First-principles data

At the DFT (PBEsol) level, NaSr$_2$Fe$_2$N$_3$ (C2/c, monoclinic) shows a net magnetic moment of 0.00 μB/atom.
According to PBEsol+SOC, Ba3Fe2PbO9 (P-3m1) (remark: not the ground state) has a net magnetic moment of 0.52 μB/atom.
According to hybrid DFT (HSE06), Co$_4$CuIn (F$\bar{4}$3m, cubic) has a net magnetic moment of 1.12 μB/atom.
At the DFT (PBEsol) level, BaFeS$_2$O$_8$ (P$\bar{3}$m1, trigonal) (uniaxial [0001] strain of -1.5%) shows a net magnetic moment of 0.33 μB/atom.